Simulation summary

t-HfO2:Ca (P42/nmc) with 3.12% Ca on the cation sublattice and 1.56% charge-compensating V_O on the O sublattice (lattice-matched to the polar phase's (001) plane under 0% biaxial strain, own minimum-energy orientation, cation disorder from a single Hf31CaO63 SQS) was studied in r2SCAN+rVV10, where its effective coordination number of Ca equals 6.5, its mean bond length of Ca equals 2.326 Å, its effective coordination number of Hf equals 6.4, its mean bond length of Hf equals 2.127 Å, its effective coordination number of O equals 3.2 and its mean bond length of O equals 2.130 Å.